compound, system, method, total intrinsic atomic orbital charge on the outer waters [e]
[Ru(C₆H₄O₂)₂(H₂O)₂]− in water, "octahedral, doublet, ligand bound by 4 phenolic O; ligand, in any protonation state: catecholate", ωB97M-V/SMD//B3LYP-D4 with 12 explicit outer waters, -0.24
[Ge(C₆H₄O₂)₂(H₂O)₂](aq), "octahedral, singlet, ligand bound by 4 phenolic O; ligand, in any protonation state: catecholate", ωB97M-V/SMD//B3LYP-D4 with 12 explicit outer waters, 0.20